DFT results

[optB88-vdW//r2SCAN+rVV10] clean TiN(100), reaction [CH3O]* + Mo(CO)6 → [CH3O]Mo(CO)5* + CO at a full inhibitor layer of trimethoxy(phenyl)silane (bound by SiPh(OMe)3 → SiC8H11O2* + CH3O*; 1.1 per nm²), 1.78 nm² supercell (remark: not checked against measurements): ΔE, separated reactants → adsorbed products = 0.38 eV
[ωB97M-V//r2SCAN+rVV10] amorphous HfO2 film surface with an areal OH density of 6.7/nm², reaction [C4H9S]* + LaCp3 → C5H5* + [C4H9S]La(C5H5)2* (LaCp3 = tris(cyclopentadienyl)lanthanum) at a full inhibitor layer of butanethiol (bound by BuSH + OH* → C4H9S* + H2O; 3.3 per nm²), 1.19 nm² supercell (remark: not checked against measurements; in the adsorbed product the ligand only bridges to the surface; one patch of a glass that a learned potential made): ΔE, separated reactants → adsorbed products = -0.77 eV
[optB88-vdW//r2SCAN+rVV10] bare (111) face of copper, reaction [C4H9S]* + TiBr4 → Br* + [C4H9S]TiBr3 at a full inhibitor layer of butanethiol (bound by BuSH → C4H9S* + ½ H2; 6.1 per nm²), less one molecule per cell,, 1.48 nm² supercell (remark: not checked against measurements): ΔE, separated reactants → separated products = 1.05 eV
[ωB97M-V//r2SCAN+rVV10] amorphous SiO2 film surface with an areal OH density of 4.1/nm², reaction [C8H17O3P]H* + Hf(NMe2)4 → [C8H17O3P]Hf(NMe2)3* + HNMe2 (Hf(NMe2)4 = tetrakis(dimethylamido)hafnium) at a full inhibitor layer of octylphosphonic acid (bound by OctPO3H2 + OH* → PC8H18O3* + H2O; 4.1 per nm²), 1.45 nm² supercell (remark: not checked against measurements; a product has no bond to the surface, and might desorb; one patch of a glass that a learned potential made; the slab has a lower form): ΔE, separated reactants → adsorbed products = 0.35 eV